{"formula": "uncovered amorphous HfO2 surface", "case": "etch step Br2(g) → Br (on 1 Hf) + Br (on 2 Hf and 1 O) (Br2 breaking its Br-Br bond), 1.19 nm^2 surface supercell", "xc": "HSE06-D3(BJ)//r2SCAN+rVV10", "remark": "not checked against measurements; one patch of a glass that a learned potential made", "reaction energy with the separated reactants as the zero of energy [eV]": -1.24}
{"formula": "clean (110) surface of molybdenum", "case": "reaction MoO2(acac)2 → C10H13MoO6* + H* (by C-H scission; MoO2(acac)2 = bis(acetylacetonato)dioxomolybdenum), simulation cell cross-section 1.54 nm²", "xc": "rev-vdW-DF2//r2SCAN+rVV10", "remark": "not checked against measurements; other bonds change too", "ΔE, separated reactants → adsorbed products, annealed surface [eV]": -6.67}
{"formula": "reaction Ru(chd)(CO)3* → Ru(CO)3* + chd* on Ru(10-11)", "case": "chd: 1,3-cyclohexadiene", "xc": "optB88-vdW//rev-vdW-DF2", "remark": "this method puts whole depositions too far uphill; a ligand is bound by another atom than usual", "reaction energy with each species adsorbed separately [eV]": -0.30}
{"formula": "reaction AlI* + H* → Al* + HI* on Al/Ir-terminated IrAl(110)", "xc": "optB88-vdW//rev-vdW-DF2", "remark": "this method puts whole depositions too far uphill", "reaction energy with each species adsorbed separately [eV]": 2.08}
{"formula": "clean (111) surface of copper", "case": "reaction BuNH2 → C4H10N* + H* (by N-H scission; BuNH2 = butylamine), simulation cell cross-section 0.88 nm²", "xc": "rev-vdW-DF2//r2SCAN+rVV10", "remark": "not checked against measurements", "ΔE, separated reactants → adsorbed products, annealed surface [eV]": -0.36}
{"formula": "the reaction CH3CH* → CH3C* + H* on Ni(111)", "xc": "r2SCAN+rVV10//rev-vdW-DF2", "remark": "not checked against measurements", "reaction energy with each species adsorbed separately [eV]": -0.53}
{"formula": "amorphous Al2O3 surface bearing 7.2 OH groups per nm²", "case": "reaction OH* + BuCCH → C6H9* + H2O (BuCCH = 1-hexyne), simulation cell cross-section 1.11 nm²", "xc": "ωB97M-V//r2SCAN+rVV10", "remark": "not checked against measurements; one patch of a glass that a learned potential made; the slab has a lower form", "energy of the adsorbed products relative to the separated reactants [eV]": 0.05, "ΔE_rxn (separated reactants → separated products) [eV]": 1.17, "overall reaction energy, separated reactants to separated products (annealed surface) [eV]": 0.87, "product desorption energy [eV]": 1.12}
{"formula": "elementary step SiF3N(CH3)2* → N(CH3)2* + SiF3* on Si-terminated IrSi(011) (b < a < c setting)", "xc": "optB88-vdW//rev-vdW-DF2", "remark": "not checked against measurements", "reaction energy with each species adsorbed separately [eV]": -0.76}
{"formula": "elementary step SiHCH2CHCH2* → SiCH2CHCH2* + H* on the Ni-terminated (100) surface of δ-Ni2Si (axes b < a < c)", "xc": "RPBE//rev-vdW-DF2", "remark": "not checked against measurements", "reaction energy with each species adsorbed separately [eV]": -0.14}
{"formula": "amorphous SiO2 surface bearing 4.1 OH groups per nm²", "case": "reaction Mo(cht)(CO)3 → Mo(cht)(CO)2* + CO (Mo(cht)(CO)3 = tricarbonyl(cycloheptatriene)molybdenum) at a full inhibitor layer of acetic acid (bound by AcOH + OH* → C2H3O2* + H2O; 3.4 per nm²), less one molecule per cell,, simulation cell cross-section 1.45 nm²", "xc": "rev-vdW-DF2//r2SCAN+rVV10", "remark": "not checked against measurements; one patch of a glass that a learned potential made; the slab has a lower form", "ΔE_rxn (separated reactants → separated products) [eV]": 1.27}
{"formula": "Zr2Al2O7 in non-crystalline form", "case": "reaction Al-O + HF → Al-F + H-O of one molecule with one Al-O bond, attack at Al 4-fold coordinated by O, leaving O 3-fold coordinated by Al at 116° and 141° to the reacting bond, one 1.76 Å bond chosen for low product energy", "xc": "PBE0-D3(BJ) on r2SCAN+rVV10 geometries", "remark": "the same calculation in r2SCAN+rVV10 missed its lab check on reaction energies; a learned potential made the glass; other bonds change too; the search is unsure in glasses with a metal; the molecule splits at another bond first; the attacked bond doesn't fully break", "Δ_rE relative to the infinitely separated molecule and glass, negative if exoergic [eV]": -1.17}
{"formula": "loss of one Cl from SiCl2OC(CH3)(CHC(CH3)(O))* to form SiClOC(CH3)(CHC(CH3)(O))* and Cl* on Si-terminated CoSi2(111)", "xc": "optB88-vdW//rev-vdW-DF2", "remark": "not checked against measurements", "reaction energy with each species adsorbed separately [eV]": 0.11}
{"formula": "the reaction SiH2F2* → SiH2F* + F* on Si-terminated tetragonal MoSi2(112)", "xc": "optB88-vdW//rev-vdW-DF2", "remark": "not checked against measurements", "reaction energy with each species adsorbed separately [eV]": -0.88}
{"formula": "β-Si3N4(0001) with Si-H and NH surface densities of 6.0 and 6.0 nm⁻²", "case": "reaction RuO4 → RuO4(H)* (in which the surface's Si-H bond parts, with what it took from the surface in brackets), simulation cell cross-section 1.50 nm²", "xc": "HSE06-D3(BJ)//r2SCAN+rVV10", "remark": "not checked against measurements", "energy of the adsorbed products relative to the separated reactants [eV]": -4.08}
{"formula": "dissociation step *CHCHCCH → *CHCHC + *CH on the (111) facet of Rh", "xc": "optB88-vdW//rev-vdW-DF2", "remark": "not checked against measurements", "reaction energy with each species adsorbed separately [eV]": -0.07}
{"formula": "otherwise bare Si(001)-(2×1) with one Ge atom immediately beneath the site", "case": "reaction PH2* → PH* + H* (decomposition of an adsorbed fragment; the group's H moves to a surface Si atom that is two bonds from its site, and its P atom bonds to a surface Si atom that is bonded to its site) at the two atoms of one dimer (Si-PH2 and Si-H), periodic surface cell, 2.36 nm²", "xc": "r2SCAN+rVV10", "remark": "not checked against measurements; a bare dimer is flat rather than buckled in some state", "reaction energy ΔE [eV]": -0.14, "E_rxn to the product, at the best site located [eV]": -0.70}
{"formula": "scission of SiH2Cl2* into SiH2Cl* and Cl* on the (011) face of PtSi terminated by Si (axes b < a < c)", "xc": "optB88-vdW//rev-vdW-DF2", "remark": "not checked against measurements", "reaction energy with each species adsorbed separately [eV]": -1.27}
{"formula": "reaction Co(iPr-dad)* → Co* + iPr-dad* on Co/Si-terminated CoSi(100)", "case": "iPr-dad: 1,4-diisopropyl-1,4-diazabutadiene", "xc": "r2SCAN+rVV10//rev-vdW-DF2", "remark": "this method puts whole depositions too far uphill; the energy of spin polarization is rev-vdW-DF2's; the slab's lower magnetic state isn't used", "reaction energy with each species adsorbed separately [eV]": 0.83}
{"formula": "amorphous Ta2O5 surface bearing 4.7 OH groups per nm²", "case": "reaction [C4H9S]* + Ru(EtCp)2 → EtCp* + [C4H9S]Ru(EtCp) (Ru(EtCp)2 = bis(ethylcyclopentadienyl)ruthenium) at a full inhibitor layer of butanethiol (bound by BuSH + OH* → C4H9S* + H2O; 3.1 per nm²), less one molecule per cell,, simulation cell cross-section 1.27 nm²", "xc": "r2SCAN+rVV10", "remark": "not checked against measurements; one patch of a glass that a learned potential made; the slab has a lower form", "ΔE_rxn (separated reactants → separated products) [eV]": 1.36}
{"formula": "OH-containing amorphous SiO2 (OH/Si molar ratio 1/6, cell composition Si36O75H6)", "case": "reaction Si-OH + HCl → Si-Cl + H2O of one molecule with one Si-OH bond, attack at Si with 4 O nearest neighbors, breaking a typical 1.62 Å bond to O, which has 1 H and 1 Si as neighbors and a bond angle of 114°", "xc": "PBE0-D3(BJ) on r2SCAN+rVV10 geometries", "remark": "the same calculation in r2SCAN+rVV10 missed its lab check on reaction energies; the glass is a bond-switching model", "reaction energy E_rxn (w.r.t. the isolated molecule and bare glass, by-product outgassed, negative if downhill) [eV]": 0.24}
{"formula": "reaction Ir(cyclo[CCH2CH2CHCHCH2CH2CH])(MeCp)* → Ir(MeCp)* + cyclo[CCH2CH2CHCHCH2CH2CH]* on Ir(211)", "xc": "RPBE//rev-vdW-DF2", "remark": "this method puts whole depositions too far uphill", "reaction energy with each species adsorbed separately [eV]": -0.90}
{"formula": "reaction of adsorbed Al(CH3CH(CH2)CH3)2 with adsorbed TiBr4 to form adsorbed Al(CH3CH(CH2)CH3)2Br and TiBr3 on the Al-terminated (110) surface of γ-TiAl", "xc": "optB88-vdW//rev-vdW-DF2", "remark": "this method puts whole depositions too far uphill", "reaction energy with each species adsorbed separately [eV]": 0.19}
{"formula": "reaction TiCpCl* → Ti(Cp)* + Cl* on N/Ti-terminated TiN(100)", "xc": "rev-vdW-DF2", "remark": "this method puts whole depositions too far uphill", "reaction energy with each species adsorbed separately [eV]": 1.29}
{"formula": "surface reaction Nb(N(CH3)2)5(ads) → Nb(N(CH3)2)4(ads) + N(CH3)2(ads) on NbSi2(10-12) with Si termination", "xc": "r2SCAN+rVV10//rev-vdW-DF2", "remark": "this method puts whole depositions too far uphill", "reaction energy with each species adsorbed separately [eV]": -2.75}